Simulation summary

Calculations on Cu5NiV2 (No. 115) with DFT-LDA yield a mean atomic volume of 11.3 A^3/atom. Calculations on HgMg6S2Te8Zn3 (No. 8) ((100) in-plane biaxial strain of -2%) with GGA-PBEsol yield a mean atomic volume of 28.9 A^3/atom. Calculations on Al3As2Sb (No. 164) (ordering with P3m1 symmetry, 17% of pairs unlike) with SevenNet-0 (machine-learned potential) yield a mean atomic volume of 20.3 A^3/atom. Calculations on KLaNb2O6 (I-42m) with LAK yield a mean atomic volume of 13.4 A^3/atom.